DFT results

Compound	Space group	System	Method	Remark	ω_max(Γ) [1/cm]
cubic titanium hydride	-	uniaxial strain ε = +1% along [110]	PET-MAD-S 1.6 (machine-learned potential)	doubtful: the cells may differ in a second way, such as a distortion that only some of them made, so their differences needn't come from the stated change; without LO-TO splitting	1333
MnCo2	Fd-3m	-	PET-OMat-S (machine-learned potential)	without LO-TO splitting	392
Ba2Ca2As2O	I4/mmm	-	MACE-MPA-0 (machine-learned potential)	without LO-TO splitting	305
Ba2GaNbO6	P4/mmm	uniaxial strain ε = -0.8% along [100]	PBEsol	without LO-TO splitting	685
Ti3Ni2Cu2Al	Pmm2	-	PET-OMat-S (machine-learned potential)	without LO-TO splitting	303
Ga5Al2N5Sb2	R3m	-	MACE-MPA-0 (machine-learned potential)	without LO-TO splitting	681
Co2Pd3Fe4	C2/m	-	PET-OMat-S (machine-learned potential)	without LO-TO splitting	249
Pt4Zr4CN	C2/m	-	PET-OMat-S (machine-learned potential)	without LO-TO splitting	614